Ag2Se6TiV2 (space group C2/m, monoclinic) by r2SCAN meta-GGA → ħω_p 0.75 eV, Fermi-surface rms average of v_F 1.64 ×10⁵ m/s, ρλ 158 ×10⁻¹⁶ Ω m², lowest Drude plasma frequency 0.60 eV, largest intraband plasma frequency 0.83 eV, figure of merit ρλ along the optimal transport axis 118 ×10⁻¹⁶ Ω m²
C12H6O3 (space group C2/c, monoclinic) by r2SCAN+rVV10 → C–H nearest-neighbor distance 1.08 angstrom, closest C–C contact distance 1.36 angstrom, C–O nearest-neighbor distance 1.36 angstrom
Co2La8Sr (space group C2/m, monoclinic) by r2SCAN meta-GGA → unscreened free-carrier plasma energy ħω_p 1.99 eV, minimum principal-axis bare plasma energy ħω_p,min 1.76 eV, lowest plasmon energy ħω_pl 10.40 eV, LSPR quality factor −ε′/ε″ (λ = 633 nm) 0.22, total solar absorptance of an opaque surface 38 %, T_vis of a 10 nm film 22 %
La6ScSe8 (space group Fm-3m, cubic) by r2SCAN+rVV10 (remark: metallic, and in good metals electrons carry most of the heat) → Pugh's ratio B/G 1.99, longitudinal wave velocity 4.42 km/s, sound velocity v_T (shear mode) 2.43 km/s, Debye sound velocity v_D 2.70 km/s, Debye temperature T_D 262 K, κ_min 0.54 W/(m·K)
BBaS4Sc (space group P21/m, monoclinic) by r2SCAN meta-GGA → rate of change of the band gap with pressure -3.3 meV/GPa, theoretical band gap volume deformation potential 0.17 eV, theoretical derivative of the smallest direct gap with respect to ln V -0.66 eV, B 50.6 GPa
Ca3Ga4Si2 (space group C2/m, monoclinic) by r2SCAN meta-GGA → shear elastic modulus 46.6 GPa, Young's modulus (Y) 111 GPa, Poisson ratio 0.19, mass density 3.83 g/cm3, B 55.6 GPa, universal anisotropy index A^U 0.57
Pt4Rh2W (space group C2/m, monoclinic) by r2SCAN meta-GGA → shear elastic modulus 121 GPa, Young's modulus (Y) 318 GPa, Poisson ratio 0.32, mass density 18.7 g/cm3, B 286 GPa, universal anisotropy index A^U 0.34
Ag3SbSe6Y2 (space group C2/m, monoclinic) by r2SCAN + spin-orbit coupling → spin splitting of the valence band 0.00 meV, valence-band spin-splitting coefficient α 0.00 eV Å, SOC-induced conduction-band spin splitting 0.00 meV, spin-splitting parameter α of the conduction band 0.00 eV Å
PPt3Te4Y8 (space group R-3m, rhombohedral) by r2SCAN+rVV10 → Y 4d orbital occupancy per atom 2.0, centroid of the occupied Y 4d PDOS (E_F = 0) -2.95 eV, Pt 5d orbital occupancy per atom 9.0, centroid of the occupied Pt 5d PDOS (E_F = 0) -3.74 eV, P 3p orbital occupancy per atom 4.1, centroid of the occupied P 3p PDOS (E_F = 0) -3.02 eV
LiS2U (space group R-3m, rhombohedral) by r2SCAN meta-GGA → total magnetic moment per atom 0.00 μB per atom
CoFeRh2 (space group P4/mmm, tetragonal) by r2SCAN meta-GGA → imaginary part of the dielectric constant due to interband transitions at 0.5 eV 30, imaginary part of the dielectric constant due to interband transitions at 0.75 eV 41, imaginary part of the dielectric constant due to interband transitions at 1 eV 49, imaginary part of the dielectric constant due to interband transitions at 1.25 eV 35, imaginary part of the dielectric constant due to interband transitions at 1.5 eV 26, imaginary part of the dielectric constant due to interband transitions at 2 eV 23
Ni3Pt2Ti3 (space group Pmmm, orthorhombic) by r2SCAN meta-GGA → elastic tensor component C11 311 GPa, elastic tensor component C12 177 GPa, elastic tensor component C13 158 GPa, elastic tensor component C22 275 GPa, elastic tensor component C23 154 GPa, elastic tensor component C33 273 GPa
CaGeO3 (space group R-3, rhombohedral) by r2SCAN meta-GGA → m_e* 0.44 m0
AgBr6MoRb2 (space group R-3m, rhombohedral) by r2SCAN+U+rVV10 → Mo–Br nearest-neighbor distance 2.61 angstrom, Ag–Br nearest-neighbor distance 2.78 angstrom, Rb–Br nearest-neighbor distance 3.71 angstrom
HfTiC (space group C2/m) by r2SCAN meta-GGA → imaginary part of the dielectric constant due to interband transitions at 0.5 eV 46, imaginary part of the dielectric constant due to interband transitions at 0.75 eV 36, imaginary part of the dielectric constant due to interband transitions at 1 eV 26, imaginary part of the dielectric constant due to interband transitions at 1.25 eV 20, imaginary part of the dielectric constant due to interband transitions at 1.5 eV 20, imaginary part of the dielectric constant due to interband transitions at 2 eV 15
Cl6Cs5Rb (space group C2/m, monoclinic) by r2SCAN+rVV10 → Rb–Cl nearest-neighbor distance 3.33 angstrom, Cs–Cl nearest-neighbor distance 3.43 angstrom